First-principles data

LiSrLuTe3 [Cmcm] by r2SCAN+rVV10 → net moment 0.0 μB per atom
CoBe4Ga [F-43m] by r2SCAN meta-GGA → net moment 0.0 μB per atom
vanadia (V₂O₅) [Pnma] by r2SCAN+rVV10 → net moment 0.0 μB per atom
Si₇B₆O₂₃ [R3] by r2SCAN meta-GGA → net moment 0.0 μB per atom
lanthanum yttrium aluminum oxide (LaYAl₂O₆) [Pmc2₁] by DFT (PBE) → net moment 0.0 μB per atom
barium nickel oxide (Ba₂Ni₂O₅) [Amm2] by r2SCAN+U → net moment 0.0 μB per atom
mercury(II) bromide iodide (HgIBr) [P2₁3] by r2SCAN+D4 → net moment 0.0 μB per atom
zinc iridium fluoride (ZnIrF₆) [R3̄] by r2SCAN meta-GGA → net moment 0.1 μB per atom
CaEr6Pt2Po2 [Imm2] by r2SCAN meta-GGA (remark: 4f moments left out) → net moment 0.0 μB per atom
cesium rubidium strontium bromide (Cs₂RbSrBr₅) [P2₁/m] by r2SCAN meta-GGA → net moment 0.0 μB per atom
LuNbPd₂Sn₂ intermetallic [I4̄2d] by r2SCAN meta-GGA → net moment 0.0 μB per atom
vanadium cobalt germanide (V₅Co₄Ge₄) [P4̄3m] by r2SCAN meta-GGA → net moment 0.1 μB per atom